First-principles data

bare RuAl(110) surface, surface Ru atom (bonded to H, 6 Al and 4 Ru; level with the adsorbate-free surface's top heavy atom) beside reacted SiHCl3 (split into Cl2Si (on Ru), H (on Ru) and Cl (on Al and Ru)), coverage = 1.00/nm2 by r²SCAN ΔSCF on r²SCAN+rVV10 geometries (remark: its lab check passed, but had no case like this; other products may be lower) -> Ru 3d5/2 BE shift from the substrate signal -0.06 eV, Ru 3d5/2 XPS shift due to initial-state effects, measured from the substrate's own peak 0.07 eV, final-state term of ΔE_B(Ru 3d5/2) relative to the substrate peak -0.13 eV